{"formula": "C6H2Cl3OTl", "sg": "#15", "xc": "r2SCAN+rVV10", "elastic modulus c11 [GPa]": 32.1, "elastic modulus c12 [GPa]": 9.1, "elastic modulus c13 [GPa]": 11.5, "elastic modulus c22 [GPa]": 20.4, "elastic modulus c23 [GPa]": 8.4, "elastic modulus c33 [GPa]": 26.3}
{"formula": "CaNi4Zn8", "sg": "I4/mmm", "xc": "r²SCAN", "minimum nickel–zinc bond distance d_min [angstrom]": 2.47, "minimum calcium–zinc bond distance d_min [angstrom]": 2.88}
{"formula": "Ga5CoCa", "sg": "#123", "xc": "r²SCAN", "mean Bader basin volume V_Bader of Ca [Å3]": 12.3, "mean Bader basin volume V_Bader of Co [Å3]": 14.3, "mean Bader basin volume V_Bader of Ga [Å3]": 18.6}
{"formula": "AlAuZr2", "sg": "#123", "xc": "r²SCAN", "reflectivity (450 nm) [%]": 48, "reflectivity (550 nm) [%]": 55, "reflectivity (633 nm) [%]": 56, "reflectivity (650 nm) [%]": 55}